With r2SCAN+rVV10, we obtain for CsCl-type PbTe (remark: has imaginary modes) a largest imaginary phonon frequency of -74 1/cm and a maximum phonon frequency of 105 1/cm.
Calculations on O3 Sn1 Sr1 (space group No. 74) with DFT (r2SCAN) yield an electron polaron coupling constant α of 1.73, a binding energy of the electron polaron of 105 meV, an electron-polaron mass m_pol of 0.46 m_0 and a mean longitudinal optical phonon energy of 59 meV.
Calculations on Cr1 S2 (space group No. 160) (at 300 K) with r2SCAN+rVV10 yield a frequency below which phonons contribute 50% of κL of 104 1/cm and a frequency below which phonons contribute 90% of κL of 188 1/cm.
With DFT (r2SCAN), we obtain for Ca1 Hf1 O7 Si2 (space group No. 5) a first-neighbor distance r(Si–O) of 1.61 angstrom, a first-neighbor distance r(Hf–O) of 2.06 angstrom and a first-neighbor distance r(Ca–O) of 2.27 angstrom.